DFT results

* wet-etch step in which aqueous Cl⁻ breaks the In-O bond of the In2O3 cluster model In(OH)2(H2O)-OIn(OH)2(H2O), 3 added explicit waters, c(etchant) = 1 mol/L, via initial addition of the new group to the metal: LC-ωPBE-D3(BJ)/SMD//B3LYP-D4 (remark: this method missed its lab check; includes the metal's uptake of water; the metal may hold too few waters; forms with a further bridge, which can be much lower, were left out) Gibbs energy of the reactant complex relative to the separated reactants (25 °C) -36.6 kJ/mol, Gibbs energy of the first transition state relative to the separated reactants (In-Cl forms, 25 °C) -24.6 kJ/mol, Gibbs energy of the intermediate relative to the separated reactants (with the bond whole and a new group other than water on the metal, 25 °C) -54.0 kJ/mol, Gibbs energy of the second transition state relative to the separated reactants (In-O breaks, 25 °C) -12.7 kJ/mol
* H-terminated Si(100)-(2×1) (one H per dimer atom), one impact of a neutral 15 eV Ar atom, normally incident, offset 0.1 Å from the centre of the widest interatomic gap at the top, straight-line path 1.91 Å from one Si 1.2 Å below the top and 0.15 Å from a second Si 2.5 Å below the top, Ts = 0 K, at maximum projectile force: r2SCAN molecular dynamics (remark: one trajectory, not a mean) force on the projectile 11.4 eV/Å, distance from the projectile to the nearest Si atom 1.84 Å, depth of the projectile (below the host's highest atom, negative above it) 0.86 Å, kinetic energy of the projectile 2.72 eV
* bilayer of GaSe-type Ga2SSe (Se-Ga-Ga-S from the bottom) on SnS2 in AbC BaaB stacking, atomic planes listed from the bottom, A/B/C for anions, layers strained to share one in-plane unit cell: optB86b-vdW (remark: not checked against measurements) valence band maximum relative to the vacuum above -6.235 eV, conduction band minimum relative to the vacuum above -5.649 eV
* elementary step RuCl4* → RuCl3* + Cl* on RuAl(100) (Al termination) with CH3CH(CH2)CH3 pre-adsorbed at 2.8 per nm², surface cell area 1.07 nm²: optB88-vdW//rev-vdW-DF2 (remark: the same calculation in rev-vdW-DF2 missed its lab check on clean surfaces' barriers) energy of the transition state relative to the gas-phase reactant -5.33 eV, energy of the transition state less that on the clean surface, both relative to the gas 1.13 eV